First-principles data

According to r2SCAN+rVV10, SrHI in #129 has a mean Bader basin volume (Sr) of 19.4 Å³, a mean Bader basin volume (H) of 12.1 Å³ and a mean Bader basin volume (I) of 46.1 Å³. According to r2SCAN+rVV10, Sc12Ir3Br16 in #2 has an elastic constant (C44) of 4.6 GPa, an elastic constant (C55) of 13.0 GPa, an elastic constant (C66) of 12.4 GPa, an elastic constant (C14) of 1.0 GPa, an elastic constant (C15) of 0.6 GPa and an elastic constant (C16) of 0.2 GPa. According to r2SCAN+U, K2PbUBr8 in P2/m has an electrons per atom (filled shells, U 5f) of 2.8, a band centre from the valence band top (filled shells, U 5f) of -1.06 eV, an electrons per atom (filled shells, Br 4p) of 5.4 and a band centre from the valence band top (filled shells, Br 4p) of -1.74 eV. According to r2SCAN+rVV10, K2U2NpS6 in C2/m has a magnetisation of 0.33 T and a spin polarisation at Fermi level of 100 %. At the r²SCAN level, Ti3TaN in #221 shows a states at Fermi level with spin-orbit coupling of 0.52 per eV per atom and a cohesive energy with spin-orbit coupling of 6.05 eV/atom. At the HSE level, K2Cu2NpSe4 in #12 shows a calculated band gap of 1.22 eV. At the r²SCAN level, MgPt4Al3 in #51 shows a width of hyperbolic range of 0.00 eV and a mean interband ε2 from 800 to 2500 nm of 39. At the r²SCAN level, omeiite (OsAs2) shows a mean Bader basin volume (Os) of 17.2 Å³ and a mean Bader basin volume (As) of 17.0 Å³. According to r²SCAN, HoIrSi in Pnma has a mean Bader basin volume (Ho) of 14.8 Å³, a mean Bader basin volume (Ir) of 23.5 Å³ and a mean Bader basin volume (Si) of 14.5 Å³. At the r²SCAN level, TiPdPt2 in #123 shows an electrons per atom (filled shells, Ti 3d) of 2.7, a band centre from the Fermi level (filled shells, Ti 3d) of -3.41 eV, an electrons per atom (filled shells, Pd 4d) of 9.2, a band centre from the Fermi level (filled shells, Pd 4d) of -3.87 eV, an electrons per atom (filled shells, Pt 5d) of 9.0 and a band centre from the Fermi level (filled shells, Pt 5d) of -4.12 eV. At the r²SCAN level, LaPt2Ga2 in #139 shows an interband ε2 (0.5 eV) of 57, an interband ε2 (0.75 eV) of 34, an interband ε2 (1 eV) of 25, an interband ε2 (1.25 eV) of 22, an interband ε2 (1.5 eV) of 19 and an interband ε2 (2 eV) of 12. According to r²SCAN, CoRh3Pt in #63 has a states at Fermi level with spin-orbit coupling of 1.27 per eV per atom and a cohesive energy with spin-orbit coupling of 5.11 eV/atom. At the r²SCAN level, Mg3Ni8In in #160 shows a states at the Fermi level of 0.87 per eV per atom. According to r²SCAN, Cs2TlF6 in #225 has a mean Bader basin volume (Cs) of 35.3 Å³, a mean Bader basin volume (Tl) of 13.7 Å³ and a mean Bader basin volume (F) of 17.4 Å³. According to r²SCAN, Na2Mg5(PO4)4 in #2 has a nearest neighbours (P–O) of 1.50 Å, a nearest neighbours (Mg–O) of 1.91 Å and a nearest neighbours (Na–O) of 2.40 Å. At the r²SCAN level, Nb5VRu4 in #123 shows a plasma frequency of 3.69 eV, a rms Fermi velocity of 2.97 ×10⁵ m/s, a resistivity times mean free path of 12.4 ×10⁻¹⁶ Ω m², a lowest plasma frequency of 2.34 eV, a highest plasma frequency of 4.20 eV and a resistivity times mean free path along best axis of 9.50 ×10⁻¹⁶ Ω m².